Calculated properties

## C4 Mo1 Si1 W2 [P3m1, #156], P3m1-ordered, unlike-pair fraction 30%
DFT-HSE06 results
density of states within about 0.4 eV of the Fermi level: 0.393 states/eV per atom

## Co1 Fe1 Si1 [Pnma, #62], +1.2% biaxial strain parallel to (010)
DFT-r2SCAN results
density of states within about 0.4 eV of the Fermi level: 0.688 states/eV per atom
spin polarisation near the Fermi level: -48.30 %
largest spin moment on one atom: 2.320 μB